First-principles data

formula  space group  case  theory  result  expt.
CuNiMnO4  P4122  -  r2SCAN+U with the gap of HSE06, with independent particles  film's extinction coefficient k at 193 nm 1.41; film's refractive index n at 193 nm 1.99  -
Mg3BN3  P63cm  temperature: 900, bands: hse06, carriers: holes, doping: 19  perturbation theory (r2SCAN)  electronic permittivity, as AMSET was given it 3.8  -
stannite AZTS  -  -  r²SCAN  lattice thermal conductivity along a at 300 K by the Boltzmann equation in r2SCAN 1.59 W/(m K); lattice thermal conductivity along b at 300 K by the Boltzmann equation in r2SCAN 1.59 W/(m K); lattice thermal conductivity along c at 300 K by the Boltzmann equation in r2SCAN 0.87 W/(m K); free path beyond which half of the heat is carried at 300 K by the Boltzmann equation in r2SCAN 7.4 nm; mean lattice thermal conductivity with one isotope of each element at 300 K by the Boltzmann equation in r2SCAN 1.36 W/(m K); share of the heat-carrying phonons' scattering that is by four-phonon collisions at 300 K by the Boltzmann equation in r2SCAN 31.9 %  -
AcH2  Fm-3m  -  r²SCAN  density 7.34 g/cm³; energy above competing phases -12 meV/atom; cohesive energy 3.42 eV/atom; states at Fermi level 0.29 per eV per atom  density = 8.35 g/cm³ (298 K)